Computed values

r2SCAN meta-GGA run on β1-Cu3Al in Fm-3m, (100) surface, ending in 2 Cu over CuAl finished: WF = 4.34 eV
r2SCAN+U run on orthorhombic Sr₃Fe₂O₅ (011) in Immm, top layer half a layer of Sr, then O, Sr and O finished: local magnetic moment of the topmost Fe atoms = 3.17 μ_B
r2SCAN with HSE06 band edges run on Pb3ZrTi2O9 in Pmm2, Tl on Pb's site, site 2g at 0 0.33 0.0, in the growth that favours it most finished: formation energy with the Fermi level at midgap = -0.06 eV
r2SCAN meta-GGA run on orthorhombic Mn₃Pd₅ (221) in Cmmm, top layer Mn₃Pd₅, then Mn₃Pd₅ finished: local magnetic moment of the topmost Mn atoms = 4.27 μ_B
r2SCAN with HSE06 band edges run on kyanite (Al₂SiO₅) in P1̄, phosphorus dopant on a silicon site, Wyckoff position 2i (0.21, 0.7, 0.07), at the chemical potential limit that most favours the defect finished: formation energy with the Fermi level at midgap = 0.48 eV
HSE06 hybrid DFT run on triclinic InGa₇O₁₂ in P1̄, fluorine dopant on an oxygen site, lattice site 2i, frac. coords [0.06, 0.27, 0.04] finished: charge-state transition level (+/0) referenced to the VBM = 3.91 eV, charge-state transition level (+/0) under the CBM = 0.03 eV
r2SCAN meta-GGA run on rhombohedral Ti₄C₃N (011̄8) in R3̄m, top layer Ti₄C₃N, then Ti₄C₃N finished: WF = 3.88 eV
r2SCAN with HSE06 band edges run on ferroelectric orthorhombic ZrO₂, interstitial ruthenium atom, at the allowed chemical potentials that minimize its formation energy (remark: further charges may be stable) finished: defect formation energy at the valence band maximum (q = +4) = -4.26 eV, defect formation energy at the valence band maximum (q = +3) = -3.12 eV, defect formation energy at the valence band maximum (q = +1) = 2.22 eV, defect formation energy at the valence band maximum (q = 0) = 5.58 eV, defect formation energy at the valence band maximum (q = -1) = 10.13 eV, defect formation energy at the valence band maximum (q = -2) = 14.47 eV